HgMgO3Zn (space group P2/m) / SevenNet-l3i5+D3(BJ) (machine-learned potential) / heat of formation -1.49 eV/atom
ordered ZnSe0.8Te0.2 (space group R3m) / hybrid DFT (HSE06) / heat of formation -0.80 eV/atom
CdF6Pb (space group R-3) / PBEsol+D3 / heat of formation -2.07 eV/atom
BaAgO2 (space group P4/mmm) / hybrid DFT (HSE06) / heat of formation -1.41 eV/atom
Mg4NbS5 (space group I4/m) / DFT (r2SCAN) / heat of formation -1.37 eV/atom
C4HfSi3 (space group P-4m2) / SevenNet-0 (machine-learned potential) / heat of formation -0.20 eV/atom
BaSi2SrZn2 (space group P-3m1) / r2SCAN+SOC / heat of formation -0.49 eV/atom
CaPb2S2SeSrTe (space group Pm) / PET-OMat-S (machine-learned potential) / heat of formation -1.22 eV/atom
ordered Hg0.5Zn0.5S (space group Pmn2_1) / DFT (r2SCAN) / heat of formation -0.60 eV/atom
AgGaP2Se5S (space group P1) / PET-OMat-S+D3(BJ) (machine-learned potential) / heat of formation -0.23 eV/atom
Cd2S2Se3Zn3 (space group R3m) / r2SCAN+D4 / heat of formation -0.83 eV/atom
Ni2YZr2 (space group I4/mmm) / hybrid DFT (HSE06) / heat of formation -0.23 eV/atom
BiMgPSi (space group I2_12_12_1) / hybrid DFT (HSE06) / heat of formation -0.13 eV/atom
Mg2SeTe (space group P3m1) / MACE-MPA-0+D3(BJ) (machine-learned potential) / heat of formation -1.01 eV/atom
β-NOTa (space group P2_1/c) / DFT (r2SCAN) / heat of formation -2.18 eV/atom
GaKSi (space group P-6m2) / r2SCAN+D4 / heat of formation -0.16 eV/atom